| Compound | Space group | Case | Functional | Remark | Result |
|---|---|---|---|---|---|
| amorphous In-Ga oxide (In:Ga = 2:1) | - | O atom (neighbours In at 2.15 Å (which has 5 O), In at 2.21 Å (5 O), In at 2.22 Å (5 O), In at 2.38 Å (6 O); 2.33 Å from the defect) at an O vacancy (charge 0; the missing O was bonded to 2 In and 1 Ga; nearest metals Ga at 1.6 Å, In at 2.0 Å, In at 2.6 Å, In at 3.1 Å and In at 3.4 Å) | HSE06 ΔSCF on r2SCAN geometries | not checked against measurements; a learned potential made the glass | O 1s BE shift vs. mean O BE of the defect-free film 0.23 eV |
| amorphous InGaZnO4 of low density (5.24 g/cm³) | - | O atom (neighbours Ga at 1.81 Å (which has 4 O), In at 2.06 Å (5 O), In at 2.11 Å (6 O); 2.13 Å from the defect) at an O vacancy (charge +2; the missing O was bonded to 1 In, 1 Ga and 1 Zn; nearest metals Ga at 2.4 Å, In at 2.5 Å, Zn at 2.6 Å, Ga at 2.8 Å and Zn at 3.3 Å) | LAK ΔSCF on r2SCAN geometries | not checked against measurements; a learned potential made the glass; without the cell's charged background, about 0.2 eV higher per unit of positive charge | O 1s BE shift vs. mean O BE of the defect-free film 0.64 eV |
| amorphous In-Ga-Zn oxide (In:Ga:Zn = 3:1:1) | - | O atom (of a hydroxyl; neighbours Zn at 2.01 Å (which has 4 O), Zn at 2.13 Å (4 O), In at 2.28 Å (5 O); H at 1.031 Å; 1.03 Å from the defect) at interstitial H (charge -1; as a hydroxyl; nearest metals Zn at 2.3 Å, In at 2.5 Å, Zn at 2.5 Å, In at 2.7 Å and In at 3.0 Å) | HSE06 ΔSCF on r2SCAN geometries | a learned potential made the glass; metals trap two of the electrons, and in HSE06 such forms are almost never as stable as charge +1; without the cell's charged background, about 0.2 eV higher per unit of positive charge | O 1s BE shift vs. mean O BE of the defect-free film 0.57 eV |
| α-cristobalite SiO<sub>2</sub>(101) surface with 4.9 OCH<sub>3</sub> groups per nm² | - | O atom (in HO2; bonded to O, and to C of the surface) of reacted O2 (turned into HO2 (with H from the slab, on C)), surface coverage 0.61 nm⁻² | PBEsol ΔSCF on r2SCAN+rVV10 geometries | not checked against measurements; other products may be lower; less sure, as electrons probably drifted into a level that the hole pulls down | O 1s chemical shift referenced to the oxygen atom bonded to 2 H in the free H<sub>2</sub>O molecule -1.08 eV |
| amorphous oxide with a metal composition of In:Ga:Zn = 2:1:2 | - | O atom (neighbours Ga at 1.86 Å (which has 5 O), Zn at 2.01 Å (4 O), In at 2.08 Å (5 O)), melt-quench model no. 5, without defects | LAK ΔSCF on r2SCAN geometries | not checked against measurements; a learned potential made the glass | O 1s BE shift vs. mean O BE of the defect-free film -0.15 eV |
| (010)-oriented monoclinic HfO<sub>2</sub> between (110)-oriented tungsten electrodes with an additional 5.6 oxygen atoms per square nanometre | - | O atom (bonded to 3 W at 2.01 to 2.19 Å; 3.2 Å from the defect's centre; 1.1 Å outside the electrode's outer plane) at La on Hf's site (2.7 Å into the monoclinic HfO2(010) from the electrode's outer plane) in a stack | LAK ΔSCF on r2SCAN geometries | atoms' shifts narrowly missed their lab check; one small model of the interface; includes a wider rearrangement of the stack; atoms move off their sites | ΔE<sub>B</sub>(O 1s) relative to the same atom in the defect-free system 0.22 eV |
| hexagonal La<sub>2</sub>O<sub>3</sub> | - | La-site Cr (Cr<sub>La</sub>), charge +3, atom: O with 1 Cr at 1.65 Å and 3 La at 2.76 to 3.23 Å, 1.6 Å from the defect | r2SCAN ΔSCF | such values missed their lab check; less sure, as charge may have moved towards the hole | ΔE<sub>B</sub>(O 1s) relative to the same site in the perfect lattice 2.53 eV; O 1s core-level binding energy shift relative to the average over O sites in the perfect crystal 2.66 eV; final-state contribution to the O 1s core-level shift relative to the same site in the perfect crystal -0.63 eV |
| a-HfO<sub>2</sub> on monolayer WS<sub>2</sub> | - | O atom (bonded to 3 Hf at 1.99 to 2.08 Å; 4.4 Å from the defect's centre; 4.1 Å into the amorphous HfO2 from the other interface) at an O vacancy (charge 0; 6.2 Å into the amorphous HfO2 from the interface) in a stack | HSE06 ΔSCF on HSE06+D3(BJ) geometries | atoms' shifts narrowly missed their lab check; one small model of the interface | O 1s binding energy shift relative to the average inside the defect-free amorphous HfO<sub>2</sub> -0.27 eV |
| orthorhombic Hf0.5Zr0.5O2 between W(001) electrodes with 6.0 more O per nm² | - | O atom (bonded to 1 W at 2.00 Å and 2 Zr at 2.09 to 2.12 Å; 3.4 Å from the defect's centre; 2.1 Å into the orthorhombic Hf0.5Zr0.5O2 from the electrode's outer plane that the polarization points towards) at C on O's site (in the electrode's outer plane that the polarization points towards) in a stack | LAK ΔSCF on r2SCAN geometries | atoms' shifts narrowly missed their lab check; one small model of the interface; the stack has a lower, rebuilt form; atoms move off their sites | ΔE<sub>B</sub>(O 1s) relative to the same atom in the defect-free system 0.82 eV |
| In<sub>2</sub>O<sub>3</sub>(111) (bixbyite, clean surface) | - | O atom (bonded to H and C, and to In of the surface; donating an H bond to O) of intact adsorbed EtOH, surface coverage 0.56 nm⁻² | r2SCAN ΔSCF on r2SCAN+rVV10 geometries | not checked against measurements | core-level O 1s binding-energy shift relative to O bonded to H and C in gaseous EtOH -0.71 eV; initial-state part of the O 1s shift (relative to O bonded to H and C in gaseous EtOH) 1.41 eV; final-state (screening) part of the O 1s shift (relative to O bonded to H and C in gaseous EtOH) -2.12 eV |
| layer of (100)-oriented o-HfO<sub>2</sub> with an amorphous SiO<sub>2</sub> underlayer | - | O atom (bonded to 1 H at 0.96 Å, 1 Si at 1.67 Å and 1 Hf at 2.30 Å; bonded to the added H; 0.9 Å into the amorphous SiO2 from the interface) at interstitial H (charge +1; 1.4 Å into the amorphous SiO2 from the interface) in a stack | r2SCAN ΔSCF on HSE06 geometries | atoms' shifts narrowly missed their lab check; one small model of the interface | ΔE<sub>B</sub>(O 1s) relative to the same atom in the defect-free system 3.46 eV |
| heterostructure of Al<sub>2</sub>O<sub>3</sub> on 4H-SiC with (0001) substrate orientation | - | O atom (bonded to 1 C at 1.44 Å and 1 Al at 1.75 Å with an angle of 138°; 2.4 Å from the defect's centre; 0.5 Å into the amorphous Al2O3 from the interface at the C face (000-1) of 4H-SiC) at an O vacancy (charge -1; spin moment 1 μB; 1.8 Å into the amorphous Al2O3 from the interface at the C face (000-1) of 4H-SiC) in a stack | PBEsol ΔSCF on HSE06 geometries | atoms' shifts narrowly missed their lab check; one small model of the interface; the mean of any spin-split line | O 1s binding energy shift relative to the average inside the defect-free amorphous Al<sub>2</sub>O<sub>3</sub> -0.69 eV |
| amorphous In-Ga oxide (In:Ga = 1:2) | - | hydroxyl's O at interstitial H (charge +1) | r2SCAN ΔSCF | a learned potential made the glass; without the cell's charged background, about 0.2 eV higher per unit of positive charge; some sites aren't minima in HSE06; some sites include a lasting rearrangement of the glass | average O 1s binding energy of the 4 sites bonded to 1 In and 2 Ga minus the average for O in the defect-free film 1.37 eV |
| Si(001) with an overlayer of SiO<sub>2</sub> | - | O atom (bonded to 2 Si at 1.62 to 1.63 Å with an angle of 129°; 4.1 Å from the defect's centre; 2.1 Å into the amorphous SiO2 from the interface) at an O dangling bond (backed by one Si) with added CH3 (charge 0; 4.8 Å into the amorphous SiO2 from the interface) in a stack | r2SCAN ΔSCF on HSE06 geometries | atoms' shifts narrowly missed their lab check; one small model of the interface | O 1s binding energy shift relative to the average inside the defect-free amorphous SiO<sub>2</sub> -0.61 eV |
| clean monoclinic HfO<sub>2</sub>(001) slab | - | O atom (bonded to H and O, and to Hf of the surface) of intact adsorbed H2O2, surface coverage 0.95 nm⁻² | HSE06 ΔSCF on r2SCAN+rVV10 geometries | not checked against measurements; the surface is metastable, as it has a lower form; at best metastable, as a reacted form is lower; a bond of the surface opens; less sure, as electrons probably drifted into a level that the hole pulls down | ΔBE(O 1s) vs. O bonded to H and O in H<sub>2</sub>O<sub>2</sub>(g) 0.38 eV |
| Ga-Zn-O in the amorphous phase (Ga:Zn at. ratio 5:1) | - | O atom (neighbours Ga at 1.81 Å (which has 4 O), Ga at 1.90 Å (3 O), Zn at 1.96 Å (4 O); 3.1 Å from the defect) at an O vacancy (charge 0; the missing O was bonded to 3 Ga; nearest metals Ga at 1.5 Å, Ga at 1.5 Å, Ga at 2.4 Å, Ga at 2.9 Å and Ga at 3.3 Å) | r2SCAN ΔSCF | not checked against measurements; a learned potential made the glass | O 1s BE shift vs. mean O BE of the defect-free film -0.46 eV |
| In-Zn-O in the amorphous phase (In:Zn at. ratio 1:2) | - | O atom (neighbours Zn at 1.89 Å (which has 4 O), Zn at 1.93 Å (3 O), Zn at 2.00 Å (4 O), Zn at 2.24 Å (4 O); 2.97 Å from the defect) at an O vacancy holding one H (charge +1; as H on metal; the missing O was bonded to 4 Zn; nearest metals Zn at 1.9 Å, Zn at 1.9 Å, Zn at 2.4 Å, Zn at 3.1 Å and Zn at 3.2 Å) | LAK ΔSCF on r2SCAN geometries | not checked against measurements; a learned potential made the glass; without the cell's charged background, about 0.2 eV higher per unit of positive charge | O 1s BE shift vs. mean O BE of the defect-free film 0.02 eV |
| a-Al<sub>2</sub>O<sub>3</sub> on a-SiO<sub>2</sub> | - | O atom (bonded to 3 Al at 1.78 to 1.83 Å; 2.5 Å from the defect's centre; 0.6 Å into the amorphous Al2O3 from the interface) at interstitial H (charge -1; 1.4 Å into the amorphous SiO2 from the interface) in a stack | r2SCAN ΔSCF on HSE06 geometries | atoms' shifts narrowly missed their lab check; one small model of the interface | O 1s binding energy shift relative to the average inside the defect-free amorphous Al<sub>2</sub>O<sub>3</sub> -0.12 eV |
| In-Zn-O in the amorphous phase (In:Zn at. ratio 1:3) | - | O atom (of a hydroxyl; neighbours Zn at 1.94 Å (which has 4 O), In at 2.06 Å (6 O); H at 0.999 Å; 1.0 Å from the defect) at interstitial H (charge +1; as a hydroxyl; nearest metals Zn at 2.3 Å, Zn at 2.5 Å, In at 2.6 Å, In at 2.9 Å and Zn at 2.9 Å) | r2SCAN ΔSCF | a learned potential made the glass; includes a lasting rearrangement of the glass; without the cell's charged background, about 0.2 eV higher per unit of positive charge | O 1s BE shift vs. mean O BE of the defect-free film 0.83 eV |
| Ge(001) with an overlayer of GeO<sub>2</sub> | - | O atom (bonded to 2 Ge at 1.73 to 1.75 Å with an angle of 129°; 2.7 Å from the defect's centre; 4.0 Å into the amorphous GeO2 from the interface) at an O vacancy (charge 0; 1.5 Å into the amorphous GeO2 from the interface) in a stack | HSE06 ΔSCF | atoms' shifts narrowly missed their lab check; one small model of the interface | ΔE<sub>B</sub>(O 1s) relative to the same atom in the defect-free system -0.51 eV |
| monoclinic ZrO2 | P21/c | La on Zr's site next to interstitial F, charge -2, atom: O with 3 Zr at 2.01 to 2.89 Å, 1 La at 2.37 Å, 1 F at 2.40 Å and 1 O at 2.41 Å, 2.4 Å from the defect | HSE06 ΔSCF on r2SCAN geometries | such values missed their lab check | ΔE<sub>B</sub>(O 1s) relative to the same site in the perfect lattice -0.99 eV; O 1s core-level binding energy shift relative to the average over O sites in the perfect crystal -1.24 eV |
| amorphous In-Ga-Zn oxide (In:Ga:Zn = 2:3:1) | - | O atom (of a hydroxyl; neighbours Ga at 1.94 Å (which has 5 O), Zn at 2.04 Å (6 O); H at 0.981 Å; 0.98 Å from the defect) at interstitial H (charge -1; as a hydroxyl; nearest metals Ga at 2.4 Å, Zn at 2.6 Å, In at 2.8 Å, Ga at 3.0 Å and Ga at 3.1 Å) | LAK ΔSCF on r2SCAN geometries | a learned potential made the glass; metals trap two of the electrons, and in HSE06 such forms are almost never as stable as charge +1; includes a lasting rearrangement of the glass; without the cell's charged background, about 0.2 eV higher per unit of positive charge | O 1s BE shift vs. mean O BE of the defect-free film 0.76 eV |
| amorphous SiO2 on amorphous InGaZnO4 (model 2) | - | O atom (bonded to 1 N at 1.50 Å and 2 Si at 1.71 to 1.77 Å; bonded to the added N; 1.4 Å into the amorphous SiO2 from the interface) at an O vacancy with added N (charge +1; 1.6 Å into the amorphous SiO2 from the interface) in a stack | PBEsol ΔSCF on HSE06 geometries | atoms' shifts narrowly missed their lab check; one small model of the interface; a final state kept from drawing electrons into an empty level; includes this model's interface dipole | O 1s binding energy shift relative to the average inside the defect-free amorphous InGaZnO<sub>4</sub> 4.00 eV; initial-state O 1s CLS vs. the mean line of the defect-free a-InGaZnO<sub>4</sub> interior 2.93 eV; O 1s binding energy shift arising from final-state effects, relative to the average line inside the amorphous InGaZnO<sub>4</sub> in the absence of the defect 1.07 eV |
| In-Zn-O in the amorphous phase (In:Zn at. ratio 1:1) | - | O atom (neighbours Zn at 1.94 Å (which has 3 O), Zn at 2.00 Å (4 O), In at 2.21 Å (6 O), In at 2.25 Å (6 O); 2.89 Å from the defect) at an O vacancy holding two H (charge 0; as two H on metals; the missing O was bonded to 3 In; nearest metals In at 1.9 Å, In at 2.3 Å, In at 2.4 Å, Zn at 3.2 Å and Zn at 3.3 Å) | LAK ΔSCF on r2SCAN geometries | not checked against measurements; a learned potential made the glass; includes a lasting rearrangement of the glass | O 1s BE shift vs. mean O BE of the defect-free film -0.10 eV |